r2SCAN on HSE06 geometries gives H in an interstitial position complexed with Ca at the Zr position in monoclinic ZrO2 (charge 0, spin 1/2, about C1 symmetry, nucleus: Zr with 7 O at 2.09 to 2.17 Å, 2.09 Å from the atom with the most spin) (remark: this charge is never the stable one; the isotropic part is numerically unsure by about 3 MHz; the isotropic part lacks core polarization; in a test radical the isotropic part was over 25% off the all-electron value) an a_iso(⁹¹Zr) of 12.2 MHz.